First-principles data

| Compound | Symmetry | System | Method | Surface energy [J/m²] |
|---|---|---|---|---|
| Tl2SnCl6 | Fm-3m | (111) surface, 5.9 Å film | DFT-PBE | 0.02 |